When an In atom (with a share of the trapped electrons; neighbours O at 2.11, 2.14, 2.32 and 2.47 Å; nearest metal Ga at 2.64 Å; 1.71 Å from the defect) at an O vacancy (charge 0; the missing O was bonded to 1 In and 2 Ga; nearest metals Ga at 1.6 Å, In at 1.7 Å, Ga at 2.5 Å, Zn at 3.0 Å and Ga at 3.5 Å) in amorphous InGaZnO₄ with a low mass density of 5.53 g cm⁻³ is calculated with DFT-r2SCAN (remark: a learned potential made the glass), the gain ΔN_s in sphere-integrated s-state occupation, referenced to the same atom in the defect-free system is 0.13.